bare (010) surface of β-Ga2O3, etch step COF2(g) → COF (on 1 Ga and 1 O) + F (on 2 Ga), with the surface's Ga-O parted (COF2 breaking its C-F bond), lateral cell size: 1.37 nm² / r2SCAN+rVV10 (remark: not checked against measurements; no saddle was found; the barrier from the intact adsorbed state is unknown; the surface is metastable, as it has a lower form) / activation barrier (from the start of the path) 0.00 eV
fluorine-terminated rutile GeO2(110), terminal F 5.6 nm⁻², bridging F 5.6 nm⁻², etch step *GeF + HCl(g) → *GeF-Cl + H (on 1 O) (HCl splitting its H-Cl bond), lateral cell size: 1.07 nm² / HSE06-D3(BJ)//r2SCAN+rVV10 (remark: not checked against measurements; other bonds change too; sensitive to the slab's thickness) / activation barrier (from the adsorbed state) 2.82 eV / transition-state energy (relative to the separated reactants) 2.56 eV / reverse barrier 1.04 eV
fluorine-terminated rutile SnO2(110) at 9.3 F nm⁻², ligand transfer F* + AlCl2(CH3) → Cl* + AlFCl(CH3), which hands Cl to a top Sn atom (originally bonded to 5 O and 1 F), in-plane supercell area: 1.29 nm2 / rev-vdW-DF2//r2SCAN+rVV10 (remark: r2SCAN+rVV10 missed its lab check on barriers; a lower path may exist; sensitive to the slab's thickness) / activation barrier (from the adsorbed state) 0.12 eV / transition-state energy (relative to the separated reactants) -1.04 eV / reverse barrier (from the adsorbed products) 0.50 eV
Ge(111), with one H on each top Ge atom, etch step (*Ge)GeH2F → *GeF + GeH2(g) (GeH2 leaving), 1.25 nm² cell / RPBE//r2SCAN+rVV10 (remark: r2SCAN+rVV10 missed its lab check on barriers; the products lie above the transition state; the saddle covers only part of the step) / activation barrier 1.55 eV / overall barrier (largest rise from any state to a later one, desorption included) 1.74 eV